Computed values

* barium hafnium titanium oxide (Ba$_{3}$HfTi$_{2}$O$_{9}$) (No. 8), ε$_{biax}$ = -1.5% in the (001) plane: DFT (PBEsol) volume 13 Å³/atom
* barium iron hafnium oxide (BaFe$_{2}$HfO$_{6}$) (No. 123), constrained to the BaAl$_{2}$HfO$_{6}$ lattice: DFT (PBE) magnetic moment 0.4 μB/atom